At the r²SCAN+rVV10 level, Ta2MoS6 (Cm) shows an electronic DOS at the Fermi energy of 0.42 per eV per atom.

At the r²SCAN level, YMnGe (Pnma) shows an electronic DOS at the Fermi energy of 0.50 per eV per atom.

At the r²SCAN level, Mn3Ni12Zn (P4/mmm) shows an electronic DOS at the Fermi energy of 0.48 per eV per atom.

At the r²SCAN+rVV10 level, Y6GeSb2Se3 (C2/m) shows an electronic DOS at the Fermi energy of 0.29 per eV per atom.

According to r²SCAN, Ca2IrPd3Ga4 (P-4m2) has an electronic DOS at the Fermi energy of 0.39 per eV per atom.

According to r²SCAN, CaScZnGa (F-43m) has an electronic DOS at the Fermi energy of 0.46 per eV per atom.

At the r²SCAN level, NiPt (P2/m) shows an electronic DOS at the Fermi energy of 0.58 per eV per atom.

At the r²SCAN level, Ba2Cu4Zn5 (C2/m) shows an electronic DOS at the Fermi energy of 0.43 per eV per atom.

At the r²SCAN level, Fe5Si2B (I4/mcm) shows an electronic DOS at the Fermi energy of 0.71 per eV per atom.

At the r²SCAN level, Pd4BiAs (P21/m) shows an electronic DOS at the Fermi energy of 0.44 per eV per atom.

At the r²SCAN level, LaRuIrP2 (I-4m2) shows an electronic DOS at the Fermi energy of 0.34 per eV per atom.

At the r²SCAN level, CoNi9Cu2 (P4/mmm) shows an electronic DOS at the Fermi energy of 0.87 per eV per atom.

At the r²SCAN level, BaNi2Sb2 (P21/m) shows an electronic DOS at the Fermi energy of 0.65 per eV per atom.

According to r²SCAN, MgNi2Sn (P63/mmc) has an electronic DOS at the Fermi energy of 0.46 per eV per atom.

At the r²SCAN level, La2RhAl3 (R-3m) shows an electronic DOS at the Fermi energy of 0.49 per eV per atom.

At the r²SCAN level, Sc3CoC4 (Immm) shows an electronic DOS at the Fermi energy of 0.26 per eV per atom.